Simulation summary

Compound & Theory & Remark & Harmonic ΔG$_{ads}$ at 200 °C, 10 Pa [eV] & Harmonic ΔG$_{ads}$ at 300 °C, 10 Pa [eV] & Harmonic ΔG$_{ads}$ at 400 °C, 10 Pa [eV] \\
\hline
Al(N(CH3)2)3 adsorbed on Al-terminated NiAl(100) & optB88-vdW//rev-vdW-DF2 & the same calculation in rev-vdW-DF2 missed its lab check on binding energies & -2.01 & -1.70 & -1.40 \\
SiF$_{3}$CH$_{3}$* on Si/Ti-terminated Ti$_{5}$Si$_{3}$(0001) & r2SCAN+rVV10//rev-vdW-DF2 & the same calculation in rev-vdW-DF2 missed its lab check on binding energies; run without spin, with rev-vdW-DF2's change with spin added; the program warned about an electronic state & -0.24 & 0.02 & 0.27 \\
C$_{2}$H$_{6}$ on aluminum-terminated D0₂₃-structured ZrAl$_{3}$(110) & r2SCAN+rVV10//rev-vdW-DF2 & the same calculation in rev-vdW-DF2 missed its lab check on binding energies & 0.72 & 0.90 & 1.08 \\
Ti(N(CH3)2)2Cl2 adsorbed on Si/Ti-terminated C54-TiSi2(131) (axes a < b < c) & rev-vdW-DF2 & this method missed its lab check on binding energies & -1.56 & -1.21 & -0.86 \\
SiF2I2 adsorbed on Mo/Si-terminated tetragonal MoSi2(110) & RPBE//rev-vdW-DF2 & the same calculation in rev-vdW-DF2 missed its lab check on binding energies & 0.56 & 0.83 & 1.09 \\
CH$_{3}$NCH$_{2}$ adsorbed on the Pt(111) surface & r2SCAN+rVV10//rev-vdW-DF2 & the same calculation in rev-vdW-DF2 missed its lab check on binding energies & -0.58 & -0.29 & -0.01 \\
CHCCHCO adsorbed on the Rh(100) surface & optB88-vdW//rev-vdW-DF2 & the same calculation in rev-vdW-DF2 missed its lab check on binding energies & -2.86 & -2.55 & -2.25 \\
SiF$_{3}$CH$_{3}$* on Co/Si-terminated CoSi$_{2}$(110) & r2SCAN+rVV10//rev-vdW-DF2 & the same calculation in rev-vdW-DF2 missed its lab check on binding energies & 0.76 & 0.98 & 1.20 \\